Calculated properties

We ran r2SCAN+rVV10 on a neutral missing Cs atom (site 2 of 2) in ordered Cs₀.₇₅K₀.₂₅Cl (Cmmm) (32-atom host supercell, chemical potentials taken from the elemental phases) and found that its E_form is 5.93 eV.
We ran DFT-PBEsol on neutral antisite Bi on the S sublattice in BiKS₂ (P3̄m1) (36-atom host supercell) and found that its largest local magnetic moment (spin contribution) is 0.149 Bohr magnetons.
When Zr-site Hf in CdI2-type Te₂Zr (on 1 of 9 sublattice sites) is calculated with HSE12, the electronic density of states near the Fermi level (within about 0.4 eV) is 0.123 states/eV per atom.
We ran DFT-PBEsol on neutral antisite Ga on the Al sublattice (site 3 of 3) in Al₃AsGa₃Sb₅ (P3m1) (36-atom host supercell, chemical potentials taken from the elemental phases) and found that its E_form is 0.18 eV.
We ran DFT-r2SCAN on B-site Ge in a sheet of AgBSe₂ (on 1 of 8 sublattice sites) (remark: doubtful) and found that its electron affinity χ is 4.91 eV.
We ran DFT-PBEsol on Fe₃Pt₅ (C2/c) and found that its electronic density of states near the Fermi level (within about 0.4 eV) is 0.853 states/eV per atom, its near-EF spin polarization is -37.55 % and its largest local magnetic moment (spin contribution) is 3.091 Bohr magnetons.
When a film with its surfaces parallel to the (100) planes of Sc₂Se (~7 Å thick, outermost Sc replaced by In) is calculated with DFT-HSE06 (remark: doubtful), the workfunction is 4.41 eV.
When O₄TiV (I4̄m2) is calculated with DFT-PBEsol, the net magnetization is 0.16 μ_B/atom.
When Al-site Sn (site 9 of 9) in ordered In₀.₁Al₀.₉Sb (P1) (on 1 of 18 sublattice sites) is calculated with DFT-r2SCAN, the substitution energy is 1.36 eV.
We ran DFT-PBEsol on a neutral C vacancy (site 2 of 3) in HfTa5C6 (P-3m1) (48-atom cell, from the pure elements) (remark: doubtful) and found that its E_form is 0.49 eV.
We ran MACE-MPA-0 (machine-learned potential) on In-site Sn (site 4 of 6) in Ag₂Au₅In₆Sb₂ (P1) (on 1 of 12 sublattice sites) and found that its substitution energy is 0.07 eV.
We ran DFT-PBEsol on Cs2AuBr7 (I4/mmm) (remark: without LO-TO splitting) and found that its top zone-centre optical mode is 243 cm^-1.
When Zn substituting for Cu in TlCuHfSe3 (Cmcm) (1 in 6) is calculated with TM (remark: doubtful: it includes the strain energy of another functional's geometry), the substitution energy is 0.16 eV.
We ran r2SCAN+SOC on Ca₃Y (P4/nmm) and found that its electronic density of states near the Fermi level (within about 0.2 eV) is 1.269 states/eV per atom.
When Sn-site Pb in Ca₂GeSnTe₄ (P2/m) (on 1 of 4 sublattice sites) is calculated with DFT-HSE06, the calculated maximum bandgap in the neighbourhood of the Fermi energy is 1.650 eV and the calculated occupied-unoccupied gap is 1.650 eV.
We ran vdW-DF2 on F₂HLi (R3̄m) and found that its ΔEf is -2.53 eV atom⁻¹. In experiments on it, the formation enthalpy is -225.22 kcal/mol (298 K).
We ran DFT-HSE06 on AlNiS₂(110) (I4̄2d) (3.7-Å-thick slab) and found that its net magnetization is 0.25 μ_B/atom.
When Co₅MoPt₆(001) (Immm) (5.7-Å-thick slab) is calculated with EAM (force field), the γ_surf is 2.41 J/m2.
When CaMgP₄Si₂(100) (I4̄) (9.5-Å-thick slab) is calculated with DFT-HSE06, the calculated lowest direct bandgap is 1.319 eV.
When BaFeMnP₂(100) (I4̄m2) (5.7-Å-thick slab) is calculated with DFT-r2SCAN, the net magnetization is 1.08 μ_B/atom.
When BaRuPF (P4/nmm) is calculated with DFT-r2SCAN, the ΔEf is -2.25 eV atom⁻¹.
When a neutral S interstitial in Cd3Zn3SSe5 (P1) (24-atom cell, from the pure elements) is calculated with DFT-r2SCAN, the E_form is 1.57 eV.
We ran SOGGA on Te-site I (site 2 of 3) in 1T'-TaTe₂ (on 1 of 18 sublattice sites) (remark: doubtful: it includes the strain energy of another functional's geometry) and found that its substitution energy is -0.09 eV.
We ran DFT-r2SCAN on NiPd₂(110) (Immm) (10.8-Å-thick slab) and found that its net magnetization is 0.54 μ_B/atom.